ordered Mg0.75Zn0.25F2 (Immm); DFT-PBEsol; energy of mixing from ZnF2 and MgF2 in the P42/mnm structure: 1.333 meV/atom